Calculated properties

r²SCAN+rVV10 run on otherwise clean GaSb(110), reaction C(CH3)3* → H* + CH2C(CH3)2(g) (β-hydride elimination; the group's β H atom goes to a surface Sb atom that is bonded to its site) at two bonded surface atoms (Ga-C(CH3)3 and bare Sb), 1.58 nm² cell finished: Bader charge of the reacting Sb atom at the transition state = -0.12 e, Bader charge of the reacting Ga atom at the transition state = 0.58 e, Bader charge of the reacting H atom at the transition state = -0.18 e